GaRh5Mg2B2 (space group P4/mbm), substitutional Pb on the Ga site (Pb_{Ga}), substituted fraction x = 1/4 by r²SCAN => density of states within about 0.4 eV of the Fermi energy 0.254 states/eV per atom
NiAgS2 (space group P63/mmc), (11-20) face, film 5.0 angstroms in thickness by GGA-PBEsol => vacuum work function 5.25 eV